First-principles data

compound & space group & case & measured & theory & remark & result \\
\hline
RbMgCrBr6 & - & (11-20) film, about 10 Å thick, with I for the outermost Br & - & r2SCAN & - & highest spin magnetic moment among all atomic sites 3.006 μB \\
tetragonal Au8Cu & I4/mmm, No. 139 & - & - & MVS & - & density of electronic states g(E) within roughly 0.4 eV on either side of the Fermi level 0.263 states/eV per atom \\
HfNb3Pt4Ge4 & Pm & - & - & MACE-MPA-0 (machine-learned potential) & - & formation energy -0.66 eV/atom \\
rhombohedral Sr2SiGeH12 & R-3m, No. 166 & - & - & WC & doubtful: it includes the strain energy of another functional's geometry & formation energy -0.15 eV/atom \\
tetragonal Zr2VSi2 & P4/mbm, No. 127 & neutral antisite vanadium on the Si sublattice, 30-site supercell, all Δμ = 0 relative to the elemental phases & - & r2SCAN-L & doubtful: it includes the strain energy of another functional's geometry & defect formation enthalpy ΔH_f 3.28 eV \\
orthorhombic Y2IrSi & Amm2, No. 38 & (010) surface plane, film 4.1 angstroms in thickness & - & HSE12 & - & density of electronic states g(E) within roughly 0.2 eV on either side of the Fermi level 0.722 states/eV per atom \\
tetragonal CaMg4Au2 & P42/mnm, No. 136 & (001) surface plane, film 11.1 angstroms in thickness & - & PBEsol & - & work function 3.71 eV \\
cubic AlN & F-43m, No. 216 & - & AlN (P63mc): longitudinal speed of sound 11 km/s, Debye temperature 1150 K (298 K); AlN (wurtzite, P63mc): transverse speed of sound 6.333 km/s & optB86b-vdW & - & longitudinal acoustic velocity (polycrystalline average) 10.59 km s⁻¹; transverse acoustic velocity v_T in polycrystalline form 6.151 km s⁻¹; Debye temperature Θ_D from the average sound velocity 925.9 K \\